tsumoite (bismuth monotelluride) (-2% biaxial strain parallel to (0001)) was studied in PET-MAD-S 1.6+D3(BJ) (machine-learned potential), where its strain energy equals 4.368 meV/atom and its average in-plane stress (σ_xx + σ_yy)/2 (tensile > 0) equals -1.004 GPa.
CoCuSi₂ in No. 26 (biaxially strained by +2.25% in the (001) plane, cell otherwise fixed) was studied in PET-OMAD-S (machine-learned potential), where its strain energy equals 11.94 meV/atom and its average in-plane stress (σ_xx + σ_yy)/2 (tensile > 0) equals 6.609 GPa.
Mg₂Zn₃CdO₆ in No. 8 (under uniaxial strain of +1.5% in the [010] direction) was studied in SevenNet-0+D3(BJ) (machine-learned potential), where its strain energy equals 0.879 meV/atom and its σ_uniaxial (tensile > 0) equals 1.465 GPa.
In₄Ga₃P₂As₅ in No. 160 (biaxially strained by +2.4% in the (0001) plane, cell otherwise fixed) was studied in DFT (PBE), where its strain energy equals 11.37 meV/atom and its average in-plane stress (σ_xx + σ_yy)/2 (tensile > 0) equals 2.805 GPa.
In2Ga3N5 in C2 (-3% uniaxial strain along [010], other dimensions held) was studied in PET-MAD-S 1.6+D3(BJ) (machine-learned potential), where its strain energy equals 8.447 meV/atom and its σ_uniaxial (tensile > 0) equals -7.148 GPa.
beta-MoSi2 in P6222 (+3% biaxial strain in the (0001) plane, other dimensions held) was studied in DFT (PBE), where its strain energy equals 32.35 meV/atom and its average in-plane stress (σ_xx + σ_yy)/2 (tensile > 0) equals 11.89 GPa.
Within SevenNet-0 (machine-learned potential), SrHfNi₂Sb₂ in No. 160 (under uniaxial strain of -2% in the [11̄00] direction) is found to have a strain energy of 2.509 meV/atom and a σ_uniaxial (tensile > 0) of -1.785 GPa.
Within rigid-ion Morse (force field), GeSi₂O₆ in No. 21 (+3% strain along [010], no Poisson relaxation) is found to have a strain energy of 7.469 meV/atom and a σ_uniaxial (tensile > 0) of 5.356 GPa.
ordered Hf₀.₅Ti₀.₅O₂ in No. 12 (+4.5% biaxial strain parallel to (001)) was studied in DFT (PBEsol), where its strain energy equals 53.18 meV/atom and its average in-plane stress (σ_xx + σ_yy)/2 (tensile > 0) equals 13.20 GPa.
Within rigid-ion Morse (force field), ordered Mg₀.₂₅Zn₀.₇₅O in No. 8 (+3% biaxial strain parallel to (001)) is found to have a strain energy of 10.07 meV/atom and an average in-plane stress (σ_xx + σ_yy)/2 (tensile > 0) of 4.490 GPa.
Within PET-OMAD-S (machine-learned potential), Zn3SiO5 in P4/nmm (+1% biaxial strain in the (001) plane, other dimensions held) is found to have a strain energy of 2.197 meV/atom and an average in-plane stress (σ_xx + σ_yy)/2 (tensile > 0) of 3.275 GPa.
ordered GeS₀.₂₅Se₁.₇₅ in No. 5 (+1.5% biaxial strain parallel to (010)) was studied in r2SCAN meta-GGA, where its strain energy equals 2.030 meV/atom and its average in-plane stress (σ_xx + σ_yy)/2 (tensile > 0) equals 0.757 GPa.
Mn₆In₂CN in No. 123 (-1% biaxial strain parallel to (001)) was studied in PET-OMat-S (machine-learned potential), where its strain energy equals 1.080 meV/atom and its average in-plane stress (σ_xx + σ_yy)/2 (tensile > 0) equals -1.574 GPa.
Within PET-OMat-S (machine-learned potential), Sr₂TiFeO₆ in No. 225 (+3% strain along [110], no Poisson relaxation) is found to have a strain energy of 8.244 meV/atom and a σ_uniaxial (tensile > 0) of 6.340 GPa.
Within CHGNet 0.3.0 (machine-learned potential), Be₂MgZn₂O₅ in No. 8 (+3% biaxial strain parallel to (001)) is found to have a strain energy of 7.207 meV/atom and an average in-plane stress (σ_xx + σ_yy)/2 (tensile > 0) of 3.798 GPa.
Within DFT (PBEsol), Ga₂AlN₃ in No. 156 (-1.6% biaxial strain parallel to (101̄0)) is found to have a strain energy of 7.206 meV/atom and an average in-plane stress (σ_xx + σ_yy)/2 (tensile > 0) of -6.479 GPa.
Within r2SCAN meta-GGA, Sn₃Si₄Ge₇ in No. 160 (biaxially strained by +1.5% in the (0001) plane, cell otherwise fixed) is found to have a strain energy of 5.561 meV/atom and an average in-plane stress (σ_xx + σ_yy)/2 (tensile > 0) of 2.367 GPa.
Within PET-MAD-S 1.6 (machine-learned potential), ordered CsCl₀.₂₅Br₀.₇₅ in No. 65 (-1.5% biaxial strain parallel to (001)) is found to have a strain energy of 2.029 meV/atom and an average in-plane stress (σ_xx + σ_yy)/2 (tensile > 0) of -0.563 GPa.
Within rigid-ion Morse (force field), MgZn₆O₇ in No. 44 (+1% biaxial strain parallel to (001)) is found to have a strain energy of 0.533 meV/atom and an average in-plane stress (σ_xx + σ_yy)/2 (tensile > 0) of 0.704 GPa.
Within SevenNet-l3i5 (machine-learned potential), Ga6AlP3As4 in R3m (+2% biaxial strain in the (0001) plane) is found to have a strain energy of 7.524 meV/atom and an average in-plane stress (σ_xx + σ_yy)/2 (tensile > 0) of 2.619 GPa.
Within GFN1-xTB (tight binding), ordered Ge₀.₇₅Si₀.₂₅ in No. 156 (under uniaxial strain of -2.4% in the [11̄00] direction) is found to have a strain energy of 4.269 meV/atom and a σ_uniaxial (tensile > 0) of -2.316 GPa.
Within PET-MAD-S 1.6 (machine-learned potential), Nb₅N₆ in No. 193 (-0.5% biaxial strain parallel to (101̄0)) is found to have a strain energy of 0.850 meV/atom and an average in-plane stress (σ_xx + σ_yy)/2 (tensile > 0) of -2.535 GPa.
ordered AlP₀.₅As₀.₅ in No. 156 (under uniaxial strain of +1% in the [112̄0] direction) was studied in PET-OMat-S (machine-learned potential), where its strain energy equals 0.738 meV/atom and its σ_uniaxial (tensile > 0) equals 1.081 GPa.
CoPd₂NiGe₄ in No. 6 (-1% biaxial strain parallel to (001)) was studied in MACE-MPA-0 (machine-learned potential), where its strain energy equals 1.644 meV/atom and its average in-plane stress (σ_xx + σ_yy)/2 (tensile > 0) equals -1.787 GPa.
Si₂CGe in No. 115 (-2% biaxial strain parallel to (001)) was studied in DFT (PBE) (remark: doubtful), where its strain energy equals 8.450 meV/atom.
ZrTiCu2 in Cm (-0.5% uniaxial strain along [001]) was studied in MACE-MPA-0 (machine-learned potential), where its strain energy equals 0.066 meV/atom and its σ_uniaxial (tensile > 0) equals -0.256 GPa.
Within PET-OMat-S (machine-learned potential), rhombohedral bismuth iron oxide in No. 161 (+2.4% biaxial strain parallel to (0001)) is found to have a strain energy of 13.06 meV/atom and an average in-plane stress (σ_xx + σ_yy)/2 (tensile > 0) of 6.499 GPa.
ordered Sn₁.₅Ge₁.₅As₄ in No. 146 (under uniaxial strain of -2% in the [0001] direction) was studied in r2SCAN meta-GGA, where its strain energy equals 2.894 meV/atom and its σ_uniaxial (tensile > 0) equals -1.816 GPa.
Within DFT (PBE), CaF₂ (calcium difluoride) in No. 26 (under +3.38% shear between [100] and [010]) is found to have a strain energy of 0.766 meV/atom and a shear stress of 0.460 GPa.
ordered CdSe₀.₂₅Te₀.₇₅ in No. 25 (biaxially strained by -4.5% in the (100) plane, cell otherwise fixed) was studied in PET-OMat-S+D3(BJ) (machine-learned potential), where its strain energy equals 42.82 meV/atom and its average in-plane stress (σ_xx + σ_yy)/2 (tensile > 0) equals -5.062 GPa.
VMoN₂ in No. 164 (-1.2% biaxial strain parallel to (0001)) was studied in MACE-MPA-0 (machine-learned potential), where its strain energy equals 5.209 meV/atom and its average in-plane stress (σ_xx + σ_yy)/2 (tensile > 0) equals -7.497 GPa.
Within SevenNet-l3i5 (machine-learned potential), Rb₂PdF₆ in No. 225 (biaxially strained by -3% in the (001) plane, cell otherwise fixed) is found to have a strain energy of 4.086 meV/atom and an average in-plane stress (σ_xx + σ_yy)/2 (tensile > 0) of -1.282 GPa.